DFT-r2SCAN gives Cr₂IrRh (P4/mmm) (remark: doubtful: the cell and its end members may not have kept one structure) an energy of mixing ΔE_mix (reference states: CrRh and CrIr, both in space group P4/mmm) of -5.851 meV per atom.
RPA@r2SCAN gives Cr₄Ir₃Rh (I4/mmm) (remark: doubtful: the cell and its end members may not have kept one structure) an energy of mixing ΔE_mix (reference states: CrRh and CrIr, both in space group P4/mmm) of -1.932 meV per atom.